Calculated properties

Crystal, Space group, Case, Method, Remark, Result
Pt(111) surface bearing a layer of atomic O, -, O coverage of 4.2 atoms/nm², rev-vdW-DF2, this method missed its lab check on pure metals, "mean adsorption energy per O atom (O taken from gaseous H2O minus H2, negative if exothermic) 1.20 eV"
amorphous oxide of In and Ga in the atomic ratio 1:5, -, "O atom (bonded to 1 In and 2 Ga; 2.83 Å from the defect) at an O vacancy with one H 3.2 Å away (charge -1; as H on metal; the missing O was bonded to 3 Ga; the metals nearest to the vacant site are Ga at 1.6 Å, In at 1.8 Å, Ga at 2.1 Å, Ga at 3.1 Å and Ga at 3.4 Å)", LAK on r2SCAN geometries, "such values missed their lab check; a learned potential made the glass; metals trap two of the electrons, and in HSE06 such forms are almost never as stable as charge +1", quadrupole coupling C_Q of ¹⁷O -5.66 MHz
the reaction CH3OH* → CH3* + OH* on Rh(111) precovered with 2.5 Me-amd per nm², -, "1.57 nm² cell, Me-amd: N,N'-dimethylacetamidinate", harmonic transition-state theory on optB88-vdW//rev-vdW-DF2, "the same calculation in rev-vdW-DF2 missed its lab check on clean surfaces' barriers; the barrier may be too high, as the path starts above the reactants' lowest state", "log10 of the forward rate constant in s⁻¹ (200 °C) -7.2; log10 of the forward rate constant in s⁻¹ (300 °C) -3.7; log10 of the forward rate constant in s⁻¹ (400 °C) -1.3; log10 of the backward rate constant in s⁻¹ (300 °C, per site at unit coverages) -3.3; log10 of the reaction probability per collision from the gas (300 °C, if the layer doesn't block it) -12.0"
cobalt incorporated on the nickel sublattice at the Σ5 (210) symmetric tilt grain boundary about [001] in CsCl-type NiAl, -, solute coverage 5.45 atoms/nm², LDA + Landauer transport, the same calculation in r2SCAN missed its lab check on pure metals' clean boundaries; the solute hardly binds there; the solute's site lies off the boundary plane; what a magnetic solute adds depends strongly on the functional; the functionals differ on the solute's moment; may not be converged; its magnetic state is unsure, specific resistance added to the clean boundary's 0.215 fΩ m²; specific resistance 0.988 fΩ m²; mean electron reflection probability 50.3 %; Landauer conductance per area 0.5089 ×10¹⁵ S/m²
α-Al2O3, R-3c, "Ge on Al's site next to Zn on Al's site, charge -1, spin 1/2, about C3 symmetry, nucleus: Ge with 6 O at 1.99 to 2.07 Å, part of the defect and with the most spin", DFT-HSE06, this charge is never the stable one; the isotropic part lacks core polarization, principal ⁷³Ge hyperfine value (smallest in size) -1571 MHz; principal ⁷³Ge hyperfine value (middle in size) -1571 MHz; principal ⁷³Ge hyperfine value (largest in size) -1581 MHz
ordered Hf0.5Zr0.5O2, Pc, "germanium substitutional on hafnium, net magnetization 0 μB (q = 0), 1 μB (q = -1)", DD-r2SCAN, "one charge is never the lowest (negative U); one vibration describes it poorly; the host also self-traps holes; from an extrapolated curve; such barriers missed their lab check, and real ones can be far lower", Marcus capture barrier (hole capture at charge -1) 0.83 eV
diamond cubic Si, Fd-3m, "cadmium on a lattice site, net magnetization 3 μB (q = +1), 2 μB (q = 0)", DFT-HSE06, the spin is unsure, transition level above valence band (+1/0) 0.18 eV; transition level below conduction band (+1/0) 0.95 eV
4H-SiC, -, "complex formed by a phosphorus substitutional on silicon and a phosphorus substitutional on carbon, on a hexagonal C lattice site and a quasi-cubic Si lattice site, total spin moment 1 μB in the +1 charge state and 0 μB in the 0 charge state", r2SCAN + one-dimensional multiphonon theory with HSE06 coupling, "one charge is never the lowest (negative U); from an extrapolated curve; depends on where the coupling is taken; such values missed their lab check badly, and real capture can be far faster", direct multiphonon capture cross-section at 300 K (hole capture at charge 0) 6.1e-21 cm²
O vacancy near the interface of SiO2 on the polar faces of Al0.25Ga0.75N, -, "1.1 Å into the amorphous SiO2 from interface 2, the N face, (000-1), of Al0.25Ga0.75N against SiO2, total charge 0, reaction: Si-Si + a free H atom → Si• + H-Si, or a bridge of H", LC-ωPBE, one path at one site in one model; not checked against measurements, energy of the initial state relative to the neutral site alone and a free H atom 0.02 eV; energy of the transition state relative to the neutral site alone and a free H atom 0.98 eV; energy of the final state relative to the neutral site alone and a free H atom -1.01 eV
reaction Al(N(CH3)2)2I* → Al(N(CH3)2)I* + N(CH3)2* on Al/Cu-terminated η2-CuAl(001) (axes b < c < a), -, -, rev-vdW-DF2, "the barrier may be too low, as DFT didn't follow the whole path", Al-N distance in the transition state (breaking bond) 2.71 Å; magnitude of the transition state's imaginary frequency (rigid slab) 69 cm-1; net Bader charge on the adsorbate in the transition state -0.72 e; zero-point correction to the forward barrier -0.08 eV
added bromine atom in amorphous Ru50Ta50, -, "in one cell, at the most stable site, with nearby atoms Ru 2.43, Ru 2.49, Ta 2.50, Ru 2.63, Ta 2.65, Ta 2.72, Ta 3.20 Å away, without zero-point energy", RPBE on rescaled r2SCAN geometries, "not checked against measurements; a most stable site has a host atom moved to another place, and a lower one may have been missed; a learned potential made the glass", "solution energy at the most stable site (per atom, from Br2 gas) 1.90 eV"
"Y2O3(111) (bixbyite, hydroxylated, bridging OH: 3.1 nm⁻²)", -, "surface O atom (bonded to 3 Y, and to Hf of the adsorbate; 0.6 Å below the adsorbate-free surface's top heavy atom; one of 3 alike) beside reacted HfCl4 (split into Cl3Hf (on O and Y) and Cl (on Y)), adsorbed at an areal density of 0.52/nm²", r2SCAN on r2SCAN+rVV10 geometries, other products may be lower, "Bader charge of O (ground state) -1.40 e; Bader charge of O (with the core hole, counting its charge) -0.84 e; range of the initial-state O 1s shifts over the like atoms (highest less lowest) 0.18 eV"